Computed values

Ti (titanium) (P6_3/mmc), open [1-100] step on the (0001) surface, average over 11-fold coordinated Ti atoms (neighbors within 3.41 Å) and both alternating single-layer steps on the unreconstructed stepped (11-27) surface with 5.1 Å wide terraces
functional: GGA-PBEsol
displacement Δz from the ideal bulk site along the outward normal of the vicinal surface: 0.06 Å
average relative bond-length change Δd/d_bulk: -0.4 %
occupied d-band center relative to the Fermi level: -1.20 eV

dimerized (100) surface of Si0.5Ge0.5 with (2×1) periodicity and one hydrogen atom adsorbed on each dimer atom, F atom (in F5W; bonded to W; one of 5 alike) of the adsorbed product of the step Si-H* + WF6 → Si-WF5* + HF, adsorption density 0.82 nm⁻²
functional: r2SCAN on r2SCAN+rVV10 geometries
remark: one random arrangement of the alloy; the product may have lower forms; less sure, as electrons probably drifted into a level that the hole pulls down
net Bader charge of the core-ionized fluorine atom, core-hole charge included: 0.03 e
Bader electrons gained by the adsorbate upon core-hole creation (overestimates the charge transfer): 0.51

a-InZnO (In:Zn = 1:1), Zn atom (bonded to 5 O; 2.56 Å from the defect) at interstitial H (charge +1; as a hydroxyl; nearest metals Zn at 2.3 Å, Zn at 2.3 Å, Zn at 2.6 Å, In at 2.6 Å and In at 2.8 Å)
functional: HSE06 on r2SCAN geometries
remark: such values missed their lab check; a learned potential made the glass
⁶⁷Zn quadrupole coupling constant (C_Q): 23.7 MHz

amorphous In-Ga-Zn oxide (In:Ga:Zn = 1:4:1), metal with the most spin at an O vacancy holding one H (charge 0; with one electron trapped on metals)
functional: LAK on r2SCAN geometries
remark: not checked against measurements; a learned potential made the glass; the isotropic part lacks core polarization; such forms are almost never the stable ones; most sites may ionize in a larger cell; some sites aren't minima in HSE06
isotropic ¹¹⁵In hyperfine coupling, mean over 4 sites where that is In: 6353 MHz
¹¹⁵In isotropic hyperfine constant A_iso (lowest of the 4 sites at which that atom is In): 5092 MHz
¹¹⁵In isotropic hyperfine constant A_iso (highest of the 4 sites at which that atom is In): 7672 MHz
1σ scatter of the ¹¹⁵In Fermi contact term A_iso across 4 sites where that is In: 1076 MHz

Si(111), with one H on each top Si atom, surface Si atom (bonded to H and 3 Si; 0.8 Å below the adsorbate-free surface's top heavy atom) beside reacted Br2 (split into 2 × Br (on Si)), coverage 0.87 per nm²
functional: HSE06 ΔSCF on r2SCAN+rVV10 geometries
remark: its lab check passed, but had no case like this; other products may be lower
Si 2p3/2 core ionization energy (relative to the vacuum level of the surface with no adsorbate, calibrated using one experimental peak): 104.05 eV
ΔBE(Si 2p3/2) vs. the substrate peak: -0.01 eV

PF2* → PF* + F* on the Si-terminated Mo5Si3(110) surface
functional: harmonic transition-state theory on r2SCAN+rVV10//rev-vdW-DF2
remark: the same calculation in rev-vdW-DF2 missed its lab check on barriers
log₁₀ of the forward rate constant kf (s⁻¹) at 200 °C: 2.9
log₁₀ of the forward rate constant kf (s⁻¹) at 300 °C: 4.6
log₁₀ of the forward rate constant kf (s⁻¹) at 400 °C: 5.8
lg(k_rev/s⁻¹) at 300 °C, site-normalised, unit coverages: 4.5

α-cristobalite SiO2(101) with 4.9 single silanols per nm², band of the O-H stretch of weakly hydrogen-bonded OH bonded to Si (the lower in wavenumber of 2 such; 2 modes per cell) at the reacting site before the step Ru(chd)(CO)3 → Ru(chd)(CO)2* + CO (chd = 1,3-cyclohexadiene), 1.6 nm² cell
functional: r2SCAN+rVV10
remark: such values missed their lab check in r2SCAN+rVV10
harmonic freq. (intensity-weighted avg.): 3697 cm^-1
harmonic frequency of the deuterated isotopologue (D replacing H): 2693 cm^-1

AlCl3 on Al/Ni-terminated NiAl(110) with preadsorbed acac (2.4 nm⁻²), 1.64 nm² cell, acac: acetylacetonate
functional: r2SCAN+rVV10//rev-vdW-DF2
remark: the same calculation in rev-vdW-DF2 missed its lab check on clean surfaces; the clean surface's cell may differ in width
shift in adsorption energy vs. the clean surface (positive if weaker): -0.09 eV

sapphire (aluminum(III) oxide), Cu interstitial defect complexed with a C substitutional on O, most stable geometry for each charge state
functional: HSE
remark: the spin is unsure; the supercell may bias an open shell's anisotropy; not checked against measurements
CTL (+1/0) referenced to the valence band edge, cell volume changed hydrostatically by -1.5%: 3.612 eV
CTL (+1/0) referenced to the valence band edge, cell volume changed hydrostatically by +1.5%: 3.571 eV
thermodynamic transition level ε(+1/0) relative to the valence band maximum under -2% biaxial strain in the (001) plane: 3.663 eV
thermodynamic transition level ε(+1/0) relative to the valence band maximum under +2% biaxial strain in the (001) plane: 3.325 eV
ε(+1/0) − E_VBM for the lowest-energy orientation under [100] uniaxial stress at -1% strain: 3.591 eV
ε(+1/0) − E_VBM for the lowest-energy orientation under [100] uniaxial stress at +1% strain: 3.532 eV

wurtzite ZnO (P63mc), Na on Zn's site next to a vacancy of O, net spin 0 μB at charge +1 and 1 μB at charge 0
functional: r²SCAN
remark: one charge is never the lowest (negative U); one charge would lose its carrier to a band; such barriers missed their lab check, and real ones can be far lower
classical electron-capture energy barrier from the crossing of the configuration-coordinate curves, initial charge +1: 0.33 eV

Ti at the grain boundary of a Σ5 (001) twist bicrystal of fcc Ir, areal solute density 1.35 atoms/nm²
functional: r²SCAN
remark: this method missed its lab check
ΔE_seg of the lowest-energy segregation site vs. the most stable bulk Ir site (negative = favourable): -0.19 eV

amorphous In-Zn oxide (In:Zn = 1:5), In atom (with a share of the trapped electrons; neighbours O at 2.13, 2.29 and 2.35 Å; nearest metal Zn at 2.95 Å; 1.5 Å from the defect) at an O vacancy (charge 0; the missing O was bonded to 2 In and 2 Zn; nearest metals In at 1.5 Å, Zn at 2.0 Å, In at 2.5 Å, Zn at 2.5 Å and Zn at 3.3 Å)
functional: r²SCAN
remark: a learned potential made the glass; includes a lasting rearrangement of the glass
change in atomic-sphere s occupancy Δns (same atom, with the defect minus without): 0.24

wurtzite AlN (P63mc), Ru on Al's site, charge -2, 3 unpaired electrons, no free-carrier scattering, 1e20 defects/cm³
functional: r2SCAN + T-matrix and Boltzmann transport
remark: this method missed its lab check on dopants that give free carriers; leaves out scattering by the defect's spin or reorientation
mean inverse phonon lifetime at 2 THz from the defect mass difference alone: 1.1 ns⁻¹
mean inverse phonon lifetime at 3 THz from the defect mass difference alone: 8.9 ns⁻¹
mean inverse phonon lifetime at 4 THz from the defect mass difference alone: 64 ns⁻¹
mean inverse phonon lifetime at 6 THz from the defect mass difference alone: 180 ns⁻¹
mean inverse phonon lifetime at 8 THz from the defect mass difference alone: 59 ns⁻¹
mean inverse phonon lifetime at 12 THz from the defect mass difference alone: 65 ns⁻¹

Sn at the (11-23)[1-100] symmetric tilt grain boundary of hcp Ru, Ru substitutional site, 2.0 Å off the boundary plane, 1 solute/0.83 nm²
functional: r²SCAN
remark: this method missed its lab check
segregation energy relative to a substitutional site in bulk Ru (negative = favorable segregation): -0.26 eV

an extra Ir atom in amorphous AlN, charge 0, mean over cells' lowest sites
functional: r²SCAN
remark: this method missed its lab check; a learned potential made the glass
distance between Ir and the closest atom: 2.02 Å

bare (001) surface of monoclinic HfO2, C atom (bonded to 3 H and Ga; one of 2 alike) of intact adsorbed GaMe3, adsorption density 0.95 nm⁻²
functional: HSE06 ΔSCF on r2SCAN+rVV10 geometries
remark: not checked against measurements; the surface is metastable, as it has a lower form
C 1s core-level shift relative to C bonded to 3 H and Ga in gas-phase GaMe3: -0.50 eV

Al(111) (clean surface), Co atom (bonded to 4 C, and to 3 Al of the surface) of intact adsorbed CoCp(CO)2, adsorption density 0.91 nm⁻²
functional: r2SCAN ΔSCF on r2SCAN+rVV10 geometries
remark: not checked against measurements; partly dissociated, with a bond stretched by over 18%; less sure for a transition metal in a compound
core-level Co 2p3/2 binding-energy shift (relative to Co bonded to 7 C in gaseous CoCp(CO)2, after adding the adsorbate-free surface's work function): -3.04 eV
initial-state part of the Co 2p3/2 shift (relative to Co bonded to 7 C in gaseous CoCp(CO)2, after adding the adsorbate-free surface's work function): -0.09 eV
final-state (screening) part of the Co 2p3/2 shift (relative to Co bonded to 7 C in gaseous CoCp(CO)2, after adding the adsorbate-free surface's work function): -2.95 eV

gas-phase ligand-exchange reaction RuF5 + SiCl4 → RuClF4 + SiCl3F
functional: PBE0-D3(BJ)//ωB97X-D3(BJ)
remark: not checked against measurements
enthalpic barrier on the quartet potential energy surface at 298 K with respect to infinitely separated reactants: -29.9 kJ mol⁻¹

(CH3)2NNH2 on the Rh(111) surface at a hexafluoroacetylacetonate precoverage of 1.3 nm⁻², 1.57 nm² cell, hfac: hexafluoroacetylacetonate
functional: rev-vdW-DF2
remark: this method missed its lab check on clean surfaces
energy of adsorption (negative = exothermic): -2.20 eV

gas-phase oxidative addition of HBr to PtCl2(CO) to form PtHBrCl2(CO)
functional: transition-state theory with Eckart tunneling on r2SCAN-D4//ωB97X-D3(BJ)
remark: the same calculation in ωB97M-V missed its lab check on rates; overstated, as the saddle lies below the reactants; may be far slower at low pressure
log10 k_HPL at 100 °C (k in cm³/molecule/s): -10.8
log10 k_HPL at 200 °C (k in cm³/molecule/s): -11.3
log10 k_HPL at 300 °C (k in cm³/molecule/s): -11.6
log10 k_HPL at 400 °C (k in cm³/molecule/s): -11.7

gaseous Pd(acac), name: (acetylacetonato)palladium
functional: G0W0@ωB97X-D3(BJ)//ωB97X-D3(BJ)
remark: not checked against measurements
negative of the energy of occupied level 1 relative to vacuum, counted from the highest, degenerate levels grouped: 8.2 eV
negative of the energy of occupied level 2 relative to vacuum, counted from the highest, degenerate levels grouped: 8.3 eV
negative of the energy of occupied level 3 relative to vacuum, counted from the highest, degenerate levels grouped: 8.7 eV
negative of the energy of occupied level 4 relative to vacuum, counted from the highest, degenerate levels grouped: 9.1 eV
negative of the energy of occupied level 5 relative to vacuum, counted from the highest, degenerate levels grouped: 9.4 eV
negative of the energy of occupied level 6 relative to vacuum, counted from the highest, degenerate levels grouped: 9.5 eV

RuAl (ruthenium monoaluminide) (Pm-3m), random substitution of aluminum by tungsten, 24% of Al sites, equivalent to 11.8 per 100 total lattice sites, no thermal vibrations, isotropic average
functional: PBEsol + Kubo-Greenwood
residual electrical resistivity: 122 μΩ cm
specific residual resistivity of the defects ρ0/c: 10 μΩ cm per % of sites

amorphous In-Ga oxide (In:Ga = 2:1), Ga atom (neighbours O at 1.80, 1.80, 1.86 and 1.88 Å; nearest metal In at 2.91 Å; 2.94 Å from the defect) at an O vacancy (charge +2; the missing O was bonded to 1 In and 2 Ga; nearest metals Ga at 2.6 Å, In at 2.7 Å, In at 2.9 Å, Ga at 2.9 Å and Ga at 3.5 Å)
functional: r²SCAN
remark: not checked against measurements; a learned potential made the glass; includes a lasting rearrangement of the glass; without the cell's charged background, about 0.2 eV higher per unit of positive charge; with the core hole its sign may differ
Ga 1s binding energy shift in the initial-state approximation, relative to the Ga mean in the pristine film: -0.23 eV
initial-state contribution to the Ga 1s binding energy shift, referenced to the same atom with no defect present: -0.41 eV

one N atom on free-standing graphene with a Stone-Wales defect
functional: RPBE-D3(0) on r2SCAN+rVV10 geometries
remark: barely checked against measurements
binding energy at the most stable site (relative to the free atom, positive if bound): 3.33 eV

surface step CHCHCHC* → C2H2* + CHC* on silicon/titanium-terminated C54-TiSi2(131), cell axes a < b < c
functional: rev-vdW-DF2
remark: not checked against measurements
reaction energy E_rxn, non-interacting separate adsorbates: 0.53 eV

aqueous-phase W–O bond scission by HF + H3O⁺ in the WO3 model cluster WO2(OH)-OWO2OH, via initial addition of the incoming ligand to the metal, 1 M etchant as a preformed complex, 3 added explicit waters
functional: ωB97M-V/C-PCM//B3LYP-D4
remark: this method missed its lab check; no saddle was found, so a constrained structure stands in for it; includes the metal's uptake of water; the metal may hold too few waters; forms with a further bridge, which can be much lower, were left out
ΔG(isolated reactants → transition state 2) for cleavage of the W–O bond at 25 °C: -27.9 kJ mol⁻¹

interstitial H in amorphous In-Mg oxide (In:Mg = 5:1), 145-atom sample no. 2
functional: HSE06 (relaxed in HSE06) + transition-state theory with r2SCAN prefactors
remark: a learned potential made the glass; the activation energy is too high, to judge by measurements on In-Ga-Zn oxides
log10(D [cm²/s]) (q = +1, T = 100 °C): -20.9
log10(D [cm²/s]) (q = +1, T = 200 °C): -16.7
log10(D [cm²/s]) (q = +1, T = 300 °C): -13.9
log10(D [cm²/s]) (q = +1, T = 400 °C): -12.0

amorphous In-Ga-Zn oxide (In:Ga:Zn = 1:3:2), In atom (bonded to 5 O; 3.86 Å from the defect) at an O vacancy holding one H (charge -1; as H on metal; the missing O was bonded to 2 Ga and 1 Zn; nearest metals Ga at 1.6 Å, Zn at 1.7 Å, Ga at 1.9 Å, Ga at 2.9 Å and Zn at 3.4 Å)
functional: r²SCAN
remark: not checked against measurements; a learned potential made the glass; it may ionize in a larger cell; metals trap two of the electrons, and in HSE06 such forms are almost never as stable as charge +1; without the cell's charged background, about 0.2 eV higher per unit of positive charge; with the core hole its sign may differ
In 1s binding energy shift in the initial-state approximation, relative to the In mean in the pristine film: -0.13 eV
initial-state contribution to the In 1s binding energy shift, referenced to the same atom with no defect present: -0.04 eV

amorphous LaAlO3, reaction Al-O + CH3OH → Al-OCH3 + H-O of one molecule with one Al-O bond, mean over 2 typical bonds
functional: r2SCAN+rVV10
remark: barely checked against measurements; a learned potential made the glass; probably about 0.2 eV too low, to judge by coupled cluster on molecules; the search is unsure in glasses with a metal; many such bonds gave no path; the molecule may have easier ways to react; at some sites the attacked bond doesn't fully break; at some sites a higher saddle may lie on the way
transition-state energy relative to the gas-phase molecule and pristine glass: 2.97 eV

clean c(4×4)β surface of AlAs(001), reaction GaCl3(g) → GaCl2* + Cl* (dissociative adsorption) at the two atoms of one dimer (bare As and bare As), dimer at the middle position of its block, surface cell of 1.28 nm²
functional: r2SCAN+rVV10
ZPE correction to the activation energy relative to the adsorbed state: -0.02 eV
zero-point vibrational energy (ZPVE) correction to the transition state energy with respect to the isolated reactants: 0.00 eV
zero-point vibrational energy (ZPVE) correction to the adsorption energy prior to reaction: 0.01 eV
zero-point energy correction to ΔE_rxn (separated reactants → product): 0.01 eV

gas-phase dissociation TePh2 → TePh + Ph
functional: B2GP-PLYP-D3(BJ)//ωB97X-D3(BJ)
remark: not checked against measurements
bond dissociation energy (BDE) at 0 K: 2.78 eV

Pca2₁ Hf0.5Zr0.5O2 with 3.12% Mg on cation sites, compensated by vacancies on 1.56% of O sites, uniform switching with polar-spacer interchange, (001) film, ε_biax = +1%, one quasirandom Zr16Hf15MgO63 cell
functional: LDA
remark: the same calculation in r2SCAN+rVV10 missed its lab check; real films switch at far lower fields
theoretical intrinsic coercivity from the steepest slope of the polarization-reversal path, forward: 27.8 MV/cm
backward-switching intrinsic Ec, from the steepest gradient of the energy–polarization path: 29.3 MV/cm